crystal & case & method & remark & result \\
\hline
otherwise clean Si0.5Ge0.5(001)-2×1, strained to the lattice of Si (−2.0%) & reaction SiHCl2* → SiCl2* + H* (decomposition of an adsorbed fragment; the group's H moves to a surface Si atom that is three or more bonds from its site, and its Si atom bonds to a surface Ge atom that is two bonds from its site) at the two atoms of one dimer (Si-SiHCl2 and Si-H), 2.36 nm² cell & transition-state theory on rev-vdW-DF2//r2SCAN+rVV10 & r2SCAN+rVV10 missed its lab check on barriers; a lower path may exist; one random arrangement of the alloy; the reference surface relaxed to a lower form & decadic logarithm of the kinetic constant for passing over the barrier, k in s⁻¹, at 400 °C -0.2; decadic logarithm of the kinetic constant for passing over the barrier, k in s⁻¹, at 600 °C 2.7; decadic logarithm of the kinetic constant for passing over the barrier, k in s⁻¹, at 800 °C 4.6; decadic logarithm of the kinetic constant for passing over the barrier, k in s⁻¹, at 1000 °C 5.9 \\
H-terminated Si(001)-(2×1) except at the reaction site & reaction SiH3* + H* → SiH2* + H2(g) (elimination from an adsorbed fragment; the group's H leaves with the other site's H) at the two atoms of one dimer (Si-SiH3 and Si-H), in-plane supercell area 2.36 nm² & transition-state theory on ωB97M-V//r2SCAN+rVV10 & not checked against measurements & decadic logarithm of the kinetic constant for passing over the barrier, k in s⁻¹, at 400 °C -8.8; decadic logarithm of the kinetic constant for passing over the barrier, k in s⁻¹, at 600 °C -3.4; decadic logarithm of the kinetic constant for passing over the barrier, k in s⁻¹, at 800 °C 0.0; decadic logarithm of the kinetic constant for passing over the barrier, k in s⁻¹, at 1000 °C 2.3 \\
SiO$_2$(101) surface (α-cristobalite) bearing 4.9 OH/nm² as single silanols & reaction O-H* + AlEt3 → O-AlEt2* + C2H6 (first ligand exchange), in-plane supercell area 1.63 nm² & transition-state theory on r2SCAN+rVV10 & this method missed its lab check on barriers & log10 k (s⁻¹) for barrier crossing from the adsorbed state, 100 °C 6.6; log10 k (s⁻¹) for barrier crossing from the adsorbed state, 200 °C 7.9; log10 k (s⁻¹) for barrier crossing from the adsorbed state, 300 °C 8.7; log10 k (s⁻¹) for barrier crossing from the adsorbed state, 400 °C 9.3 \\